Task: estimate the LAK + Landauer transport result for Mo segregated to the Σ3 (111)[1-10] symmetric tilt GB in body-centred cubic W (substituted for W, areal solute concentration 1.44 atoms/nm²) (remark: the same calculation in r2SCAN missed its lab check on pure metals' clean boundaries; may not be converged).
Answer: change in specific resistance relative to the clean grain boundary 0.010 fΩ m², ASR (area-specific resistance) 1.68 fΩ m², mean electron reflection probability 55.3 % and Landauer–Büttiker conductance per unit area 0.3292 ×10¹⁵ S/m²

Q: What does B3LYP-D4/C-PCM give for the second transition state in the aqueous cleavage of the Si-O bond of SiF-O at a corner of the prism Si6O9, on the edge between its two triangles, whose other corners bear H (a cluster model of SiO2) by F⁻ (3 further explicit waters, etchant at 1 mol/L, associative path; at this point: Si-O forms)?
A: The r(Si–O_leaving) is 1.671 Å, the abs(ν_imag) is 74 1/cm, the Si-O distance (forming bond) is 3.035 Å and the attack angle relative to the bond to the leaving group is 177 degrees.

Q: What does PBEsol on rescaled r2SCAN geometries give for a substrate-free layer, 1.11 nm thick, parallel to the (10-11) plane of titanium [P63/mmc, hexagonal] (10-atomic-layer slab, Ti-terminated on both sides with an unrelaxed first interlayer spacing of 0.37 Å) (remark: functionals differ widely on its moments)?
A: The Fermi-level DOS per atom is 1.44 states/(eV atom).

Task: estimate the PBEsol ΔSCF on r2SCAN+rVV10 geometries result for a C atom (in C7H9Ru; bonded to H, 2 C and Ru; one of 4 alike) of the adsorbed product of the step Ru(EtCp)2 → Ru(EtCp)* + EtCp* on clean Ir(111) (areal coverage of 0.98 per square nanometer) (remark: its lab check passed, but had no case like this; the product may have lower forms).
Answer: binding energy of the C 1s photoemission line (zero at the Fermi level, calibrated using one measured line) 284.47 eV

Q: What does HISS + one-dimensional multiphonon theory with HSE06 coupling give for a complex of substitutional phosphorus on the silicon site and substitutional tin on the silicon site in alpha-quartz silica [P3221, trigonal] (net magnetization 1 μB (q = 0), 0 μB (q = -1), metastable geometry for q = 0) (remark: one vibration describes it poorly; such values missed their lab check badly, and real capture can be far faster)?
A: The electron-capture cross section of the 0 charge state at 300 K, direct multiphonon process is 1.2e-17 cm².

Q: What does HSE06 on r2SCAN geometries give for an O atom (bonded to 3 Ga; 3.73 Å from the defect) at interstitial H (charge -1; as a hydroxyl; nearest metals Ga at 2.4 Å, Ga at 2.5 Å, Ga at 2.5 Å, Ga at 2.7 Å and Ga at 2.8 Å) in amorphous In-Ga oxide (In:Ga = 1:5) (remark: such values missed their lab check; a learned potential made the glass; metals trap two of the electrons, and in HSE06 such forms are almost never as stable as charge +1)?
A: The ¹⁷O C_Q is 6.27 MHz.

Task: estimate the LC-ωPBE-D3(BJ)/SMD//B3LYP-D4 result for the aqueous cleavage of the Sc-O bond of Sc(OH)F(H2O)-OSc(OH)2(H2O) (a cluster model of Sc2O3) by HCl (3 further explicit waters, etchant at 1 mol/L, its parts already together, a path on which the metal first binds the new group) (remark: this method missed its lab check; the change with temperature is unreliable; the metal has fewer neighbors than in many solids, so may react far more easily than its film; the metal may hold too few waters; ωB97M-V's barriers on metals are below measured ones; forms with a further bridge, which can be much lower, were left out).
Answer: log10 k (Eyring, per bond, k in s⁻¹, 80 °C, 1 M preassociated etchant) 5.1

Task: estimate the harmonic transition-state theory on optB88-vdW//rev-vdW-DF2 result for the step in which adsorbed C2H2 and adsorbed O react to give adsorbed CHC and adsorbed OH on Rh(100) (remark: the same calculation in rev-vdW-DF2 missed its lab check on barriers).
Answer: lg(kf/s⁻¹) at 200 °C, site-normalised, unit coverages 0.0, lg(kf/s⁻¹) at 300 °C, site-normalised, unit coverages 2.2, lg(kf/s⁻¹) at 400 °C, site-normalised, unit coverages 3.8 and lg(k_rev/s⁻¹) at 300 °C, site-normalised, unit coverages 3.0